Simulation summary

Compound; System; Theory; Remark; Mean initial-state chemical shift in O 1s binding energy with respect to the same sites in the defect-free host [eV]
In-Ga-Zn oxide (amorphous, 2:3:1 metal atomic ratio); "13 O atoms (those within 4 Å of the defect) at an O vacancy (charge +2; the missing O was bonded to 1 In and 2 Ga; nearest metals Ga at 1.9 Å, In at 2.0 Å, Ga at 2.2 Å, In at 2.9 Å and Ga at 3.6 Å)"; r2SCAN; "not checked against measurements; a learned potential made the glass; includes a lasting rearrangement of the glass; without the cell's charged background, about 0.2 eV higher per unit of positive charge"; 0.27